The band of the bend of OH bonded to Ge (the lower in wavenumber of 2 such; one mode per cell) at the reacting site after the step Ge-O-H* + Hf(NMe2)4 → Ge-O-Hf(NMe2)3* + HNMe2 (earlier: GeCl4 binds at O-H and loses Cl as HCl, then H2O replaces the grafted group's Cl with OH, releasing HCl (three times)) on α-cristobalite SiO2(101) with 4.9 single silanols per nm² (1.6 nm² cell) was studied in DFT-PBEsol (remark: not checked against measurements; the product may have lower forms), where its out-of-plane IR intensity per cell equals 0.7 km/mol.